{"formula": "Ba4BiSb", "sg": "I4mm", "case": "-3% biaxial strain in the (001) plane, other dimensions held", "xc": "DFT (PBEsol)", "calculated bandgap energy [eV]": 0.00}
{"formula": "CdNiSeTe", "sg": "Cm, no. 8", "xc": "PET-OMat-S (machine-learned potential)", "incompressibility [GPa]": 51}